DFT results

According to r²SCAN, V2Cu2BaO8 (P-1) has a mean local plus induced spin moment per Cu atom of 0.90 μ_B. According to r²SCAN, SnV4S8 (F-43m) (remark: With all its spins parallel, the crystal lies 45 meV per spin above this order in r2SCAN, which is far more than in the model. So its spins don't follow the model, and none of these values can be relied on) has a mean local plus induced spin moment per V atom of 1.63 μ_B. At the r²SCAN level, V6CoGe (Pm-3) shows a mean local plus induced spin moment per Co atom of 0.78 μ_B. According to r²SCAN, GaFeDy3Se7 (P6_3) has a mean local plus induced spin moment per Fe atom of 3.88 μ_B. According to r²SCAN, GaAgCoLa2 (P2_1/m) has a mean local plus induced spin moment per Co atom of 0.80 μ_B. According to r²SCAN+rVV10, Bi2MnS4 (Fd-3m) has a mean local plus induced spin moment per Mn atom of 5 μ_B. At the r²SCAN level, MoOF (C2/m) shows a mean local plus induced spin moment per Mo atom of 2.92 μ_B. At the r²SCAN+U+rVV10 level, Mn2Rb3Br7 (I4/mmm) shows a mean local plus induced spin moment per Mn atom of 5 μ_B. At the r²SCAN level, NiCoBaP2 (I-4m2) (remark: With all its spins parallel, the crystal lies 2.5 meV per spin above this order in r2SCAN, which is far less than in the model. So its spins don't follow the model, and none of these values can be relied on) shows a mean local plus induced spin moment per Co atom of 1.72 μ_B. According to r²SCAN, Cr2GeVS6 (R3) has a mean local plus induced spin moment per V atom of 2.5 μ_B. According to r²SCAN, IrNa4O5 (P-1) has a mean local plus induced spin moment per Ir atom of 2.87 μ_B. According to r²SCAN+U, NiTiF6 (R-3) has a mean local plus induced spin moment per Ni atom of 2 μ_B.